DFT results

| Formula | Case | Theory | Remark | Result |
|---|---|---|---|---|
| amorphous Al₂O₃ surface with an OH density of 7.2 nm⁻² | reaction O-H* + MoCl5 → O-MoCl4* + HCl at a full inhibitor layer of 1,2-ethanedithiol (bound by ethanedithiol + OH* → C2H5S2* + H2O; 2.7 per nm²), A = 1.11 nm² per cell | r2SCAN+rVV10 | an unconfirmed saddle; one patch of a glass that a learned potential made; the slab has a lower form | Bader charge on the reacting O atom in the transition state -1.29 e; Bader charge on the reacting H atom in the transition state 0.48 e; Bader charge on the reacting Mo atom in the transition state 2.19 e; Bader charge on the reacting Cl atom in the transition state -0.47 e |
| amorphous SiO₂ surface with an OH density of 4.1 nm⁻² | reaction C6H15Si* + H2 → C6H16Si + H* at a full inhibitor layer of butyl(dimethylamino)dimethylsilane (bound by SiMe2(nBu)(NMe2) + H* → SiC6H15* + C2H7N; 2.1 per nm²), A = 1.45 nm² per cell | r2SCAN+rVV10 | one patch of a glass that a learned potential made; the slab has a lower form | Bader charge on the reacting O atom in the transition state -1.54 e; Bader charge on the reacting Si atom in the transition state 2.92 e |
| amorphous HfO₂ surface with an OH density of 6.7 nm⁻² | reaction Hf(NMe2)4 → HfC8H24N4(H)* (in which the surface's O-H bond parts, with what it took from the surface in brackets; Hf(NMe2)4 = tetrakis(dimethylamido)hafnium) at a full inhibitor layer of (dimethylamino)dimethyl(3,3,3-trifluoropropyl)silane (bound by SiMe2(C2H4CF3)(NMe2) + H* → SiC5H10F3* + C2H7N; 1.7 per nm²), A = 1.19 nm² per cell | r2SCAN+rVV10 | one patch of a glass that a learned potential made | Bader charge on the reacting O atom in the transition state -1.32 e; Bader charge on the reacting H atom in the transition state 0.57 e; Bader charge on the reacting N atom in the transition state -1.18 e |